Calculated properties

When the band of the rock of GeH3 bonded to Si (mixed with the rock of GeH3 bonded to Ge; motion of the slab's own bonds; 2 modes per cell) at the reacting site after the step Ge2H6(g) → GeH3* + GeH3* (at neighbouring atoms of two dimers in one row (bare Si and bare Ge)) on Si(001)-(2×1) slab with the remaining surface sites passivated by hydrogen (2.4 nm² cell) is calculated with GGA-PBEsol (remark: not checked against measurements; the product may have lower forms), the infrared intensity (per cell, field normal to the surface) is 0.7 km/mol.
When the band of the Si-O stretch of OH bonded to Si (mixed with the motion of the slab's own bonds; one mode per cell) at the reacting site after the step O-H* + SiMe3Cl → O-SiMe2Cl* + CH4 on SiO2(101) (α-cristobalite, 4.9 single silanols/nm²) (1.6 nm² cell) is calculated with GGA-PBEsol (remark: not checked against measurements; the product may have lower forms; rough, from few k-points), the infrared intensity (per cell, summed over both in-plane directions) is 72 km/mol.